First-principles data

## zinc substituting for silicon near the interface of amorphous SiO2 on amorphous InGaZnO4, model 2, distance to interface 2 = 1.6 Å, in a-SiO2, O coordination number 4
HSE results
remark: one site in one model; includes a wider rearrangement of the stack; involves a charge at which the stack's own anions bond to each other; not converged with the cell's size; this method missed its lab check; includes rebonding
mass-weighted displacement ΔQ between charge states +1 and -2: 30.4 amu^½ Å